First-principles data

When gaseous Se(vinyl)Cl (name: chloro(vinyl)selenium) is calculated with ωB97M-V//ωB97X-D3(BJ), the cation energy change on optimisation from the neutral molecule's geometry is -0.08 eV and the energy change on structural relaxation of the anion after vertical electron attachment is -1.40 eV.